sX-LDA run on Sc2SeTe2 (No. 166), +2.4% equibiaxial strain in (0001) finished: calculated smallest direct gap = 1.517 eV
r2SCAN meta-GGA run on Rb2CaZn2S4 (No. 12) (remark: without LO-TO splitting) finished: highest zone-center phonon = 331 cm-1
optB88-vdW run on ordered Ba0.5Sr0.5GeSe2 (No. 10) finished: electron effective mass = 0.24 m_e
r2SCAN meta-GGA run on TiPdGe (Pnma), -0.5% biaxial strain in the (100) plane finished: reflectance at 589 nm = 54.94 %, refractive index at 589 nm = 3.302, extinction coefficient at 589 nm = 3.287, refractive index at 193 nm = 1.630, extinction coefficient at 193 nm = 1.967